Calculated properties

When the VGe2/AlP(001) contact is calculated with r²SCAN with HSE06 band edges (remark: this method failed its lab check), the electron Schottky barrier is 0.75 eV and the hole Schottky barrier is 1.51 eV.
We ran r²SCAN+rVV10 on CuInTe2(110) (I-42d) with a Nb3Te(110) (Pm-3n) overlayer (remark: this method failed a lab check: work of separation) and found that its work of separation is 2.64 J m⁻².
When CdS(100) (F-43m) with a HgIn(11-20) (R-3m) overlayer is calculated with r²SCAN+rVV10 (remark: this method failed a lab check: work of separation), the work of separation is 0.91 J m⁻².
We ran r²SCAN+rVV10 with HSE06 band edges on a Co2MnGa(110) (Fm-3m)/SnO2(100) (P42/mnm) stack (remark: this method failed a lab check: a barrier's change between two metals on one substrate) and found that its electron Schottky barrier is -0.32 eV and its hole Schottky barrier is 3.17 eV.
When the RbI(110) (Fm-3m)/ZnAs2(100) (P21/c) interface is calculated with r²SCAN+rVV10 with HSE06 band edges, the valence band offset (RbI relative to ZnAs2) is -2.52 eV and the conduction band offset (RbI relative to ZnAs2) is 1.20 eV.
When Bi-doped type-B NiSi2/Si(111) interface (Bi on Si site) (incorporated dose: 1.95x10^14 at/cm2) is calculated with DFT (r2SCAN) (remark: a nearly equal site gives another shift; an idealized interface; this method failed its lab check), the ΔE (substituting for Si in bulk NiSi2, relative to the main interface site) is 1.86 eV.
When the Zr2Si/ZnO(000-1) contact is calculated with DFT (r2SCAN), the interface energy per unit area is -6.30 J m⁻².
We ran r²SCAN+rVV10 on Fm-3m MgSe(100) on I-42d AgAlTe2(101) and found that its work of separation is 0.26 J m⁻², its shortest interfacial contact distance is 2.76 Å and its interface dipole is -0.39 eV.
We ran r²SCAN with HSE06 band edges on CrB on 3C-SiC(110) (remark: this method failed its lab check) and found that its electron Schottky barrier is 0.69 eV and its hole Schottky barrier is 1.54 eV.
We ran DFT (r2SCAN) on the Nb2Se3/β-Ga2O3(100) contact and found that its interface energy per unit area is 0.79 J m⁻².
When the Sc3RuC4/Ge(110) contact is calculated with DFT (r2SCAN), the interface energy per unit area is -0.12 J m⁻².
When the junction between InP and Al0.375Ga0.625P0.3125Sb0.6875, (001) orientation, at the in-plane lattice constant of InP is calculated with HSE06 with spin–orbit coupling, the conduction band offset (Al0.375Ga0.625P0.3125Sb0.6875 relative to InP) is 0.653 eV, the valence band offset (InP relative to Al0.375Ga0.625P0.3125Sb0.6875) is -0.785 eV, the calculated Eg(InP) is 1.384 eV and the calculated Eg(Al0.375Ga0.625P0.3125Sb0.6875) is 1.252 eV.
When the junction between β-Al0.5In0.5GaO3 and β-Al0.5In0.25Ga1.25O3, (010) orientation, at the in-plane lattice constant of β-Al0.25In0.25Ga1.5O3 is calculated with a dielectric-dependent hybrid with spin–orbit coupling (remark: this method failed a lab check: barrier for holes), the valence band offset (β-Al0.5In0.5GaO3 relative to β-Al0.5In0.25Ga1.25O3) is 0.117 eV.
When an a-Nb2O5 gate dielectric on InAs is calculated with r²SCAN with hybrid band edges (remark: a learned potential made the glass; this method failed its lab check), the electron barrier height is 1.996 eV and the hole barrier height is 3.036 eV.
When the HfC/GaSb(001) contact is calculated with r²SCAN with HSE06 band edges (remark: this method failed a lab check: a barrier's change between two contacts on one III–V crystal; this method failed a lab check: a barrier's change between two nitrides or other such compounds on Si or Ge), the electron Schottky barrier is 0.25 eV and the hole Schottky barrier is 0.29 eV.
When an a-Ho0.7Mg0.3O1.35 gate dielectric on Si3Ge is calculated with r²SCAN with hybrid band edges (remark: a learned potential made the glass; this method failed its lab check; 4f levels left out), the electron barrier height is 1.825 eV and the hole barrier height is 2.802 eV.